{"compound": "Na3TaF8 (sodium octafluorotantalate)", "space_group": "C2/c", "system": "n-type carriers", "method": "HSE06+SOC", "remark": "The electrons are so heavy that they may hop rather than move in bands, which the calculation assumes", "S at carrier concentration 1e+18 cm⁻³ and T = 600 K [μV/K]": -796, "S at carrier concentration 1e+19 cm⁻³ and T = 600 K [μV/K]": -597, "S at carrier concentration 1e+20 cm⁻³ and T = 600 K [μV/K]": -399, "S at carrier concentration 1e+21 cm⁻³ and T = 600 K [μV/K]": -197}